Calculations on the (100) surface of MgZn2SSe2 in I-4m2 (6.0 Å film) with DFT (PBEsol) yield an electron affinity of 3.7 eV.
With PBEsol+SOC, we obtain for the (010) Cl1 Gd1 O3 Se1 surface in Pnma (3.5 Å thin film) a surface energy of 0.4 J/m2.
Calculations on the (0001) La1 Mg3 surface in P63/mmc (5.2 Å thin film) with sX-LDA yield a work function of 3.4 eV.
Calculations on substitutional P on the Mg site in rocksalt MgSe in Fm-3m (1-in-16 replacement) with TPSS yield a net spin moment of the cell of 0.997 μB and a largest spin moment on one atom of 0.330 μB.
Calculations on Al1 In2 P1 Sb2 in I-4m2 with hybrid DFT (HSE06) yield a calculated widest gap near the Fermi level of 0.869 eV and a calculated gap between filled and empty levels of 0.869 eV.
With DFT (r2SCAN), we obtain for Co1 Si1 Sr1 in P4/nmm a density of states within about 0.4 eV of the Fermi level of 0.551 states/eV per atom.
With DFT (PBEsol), we obtain for the (110) Al5 Ir1 Ni2 Rh2 surface in P4/mmm (8.3 Å thin film) a density of states within about 0.2 eV of the Fermi level of 0.454 states/eV per atom.
Calculations on a neutral Ba vacancy (7-fold site) in Ag1 Ba2 Cu1 in P-1 (32-atom supercell, referenced to the pure elements) with WC (remark: doubtful: it includes the strain energy of another functional's geometry) yield a formation energy of 2.7 eV.
With hybrid DFT (HSE06), we obtain for a (110) film of Ta2WCu (about 9 Å thick, with Pt for the outermost Cu) a work function of 5.0 eV.
Calculations on Pt1 Ru2 W1 in Cmcm with DFT (PBEsol) yield a calculated band gap of 0.0 eV.
Calculations on the (001) As1 Ir1 Sb1 surface in P21/c (14.7 Å thin film) with SCAN (remark: doubtful: it includes the strain energy of another functional's geometry) yield a surface energy of 1.3 J/m2.
With GFN1-xTB (tight binding), we obtain for substitutional C on the O site (5-fold site) in O5 Ti4 in I4/m (x_C = 20%) a density of states within about 0.4 eV of the Fermi level of 1.637 states/eV per atom.
With DFT (PBEsol), we obtain for the (001) La5 Ru1 Te4 surface in I4/m (9.6 Å thin film) a density of states within about 0.2 eV of the Fermi level of 0.909 states/eV per atom.
Calculations on Zn substituting for Pd (4-fold site) in ZrPd6Si4 in P-6m2 (1 in 18) with DFT (PBEsol) yield a density of states within about 0.4 eV of the Fermi level of 0.376 states/eV per atom.
With r2SCAN+rVV10, we obtain for a neutral Al vacancy in Al1 Mn2 Ti1 in P4/mmm (32-atom supercell, referenced to the pure elements) (remark: doubtful: it includes the strain energy of another functional's geometry) a formation energy of 3.5 eV.
With r2SCAN+rVV10, we obtain for substitutional Fe on the Hg site in hexagonal HgO (1-in-12 replacement) (remark: doubtful: the moment doesn't fit the electron count, so bands are partly filled on this k-mesh) a calculated widest gap near the Fermi level of 0.651 eV and a calculated gap between filled and empty levels of 0.000 eV. Experimentally, undoped HgO (Pnma) has a band gap of 2.21 eV (300 K).
Calculations on Se8 Si1 V4 in F-43m with DFT (r2SCAN) yield a magnetic moment of 0.3 μB/atom.
With DFT (r2SCAN), we obtain for substitutional Hf on the Al site (11-fold site) in Al3 Cu2 in P-3m1 (1-in-27 replacement) (remark: doubtful) a substitution energy of 0.6 eV.
Calculations on Ba4 In6 Sr1 in P-6m2 with DFT (r2SCAN) yield a density of states within about 0.4 eV of the Fermi level of 0.650 states/eV per atom.
Calculations on the (110) Ir4 Ni5 surface in I4/mmm (22.0 Å thin film) with r2SCAN+rVV10 yield a density of states within about 0.2 eV of the Fermi level of 1.464 states/eV per atom.
With MACE-MPA-0 (machine-learned potential), we obtain for the (110) surface of Fe2IrAl3 in P4/mmm (8.2 Å film) a surface energy of 1.8 J/m2.
With DFT (PBEsol), we obtain for a neutral Zn vacancy (next to 12 Zn) in HfAgZn14 in Amm2 (32-atom cell) a density of states within about 0.4 eV of the Fermi level of 0.323 states/eV per atom.
Calculations on substitutional Ca on the Y site in Ga3 Y1 in Pm-3m (1-in-8 replacement) with MACE-MPA-0 (machine-learned potential) yield a substitution energy of 1.0 eV.
With r2SCAN+rVV10, we obtain for the (100) surface of CaPt2Ga2 in P4/nmm (4.1 Å film) a calculated band gap of 0.0 eV.